Si(100)-(2×1) with OH-Si-Si-H dimers, all oriented the same way along the row, reaction O-H* + O-HfCl3* → (O)2HfCl2* + HCl (later ligand exchange; following O-H* + HfCl4 → O-HfCl3* + HCl; the grafted Hf is bonded to one O and one OH of the surface), A = 1.18 nm² per surface cell by transition-state theory on rev-vdW-DF2//r²SCAN+rVV10 (remark: r2SCAN+rVV10 missed its lab check on barriers; the products lie above the transition state) -> lg(k/s⁻¹) at 100 °C 6.2, lg(k/s⁻¹) at 200 °C 7.5, lg(k/s⁻¹) at 300 °C 8.3, lg(k/s⁻¹) at 400 °C 8.9
OH-terminated α-cristobalite SiO2(101), 4.9 single SiOH/nm², reaction O-Ta(NMe2)4* + H2O → O-Ta(NMe2)3(OH)* + HNMe2 (co-reactant's ligand exchange; following O-H* + Ta(NMe2)5 → O-Ta(NMe2)4* + HNMe2; the grafted Ta is bonded to one O of the surface), A = 1.63 nm² per surface cell by transition-state theory on RPBE//r²SCAN+rVV10 (remark: r2SCAN+rVV10 missed its lab check on barriers) -> log10 of the surface reaction rate constant in s⁻¹, starting from the adsorbed state, at 300 °C 7.6, log10 of the surface reaction rate constant in s⁻¹, starting from the adsorbed state, at 400 °C 8.3
Si(001)-(2×1):H with a single Ge atom directly beneath the reaction site, reaction SiCl2(g) + H* → SiHCl2* (insertion in a surface bond) at a surface Si atom, A = 2.36 nm² per surface cell by transition-state theory on HSE06-D3(BJ)//r²SCAN+rVV10 (remark: not checked against measurements) -> log10 of the surface reaction rate constant in s⁻¹, starting from the adsorbed state, at 800 °C 8.8, log10 of the surface reaction rate constant in s⁻¹, starting from the adsorbed state, at 1000 °C 9.3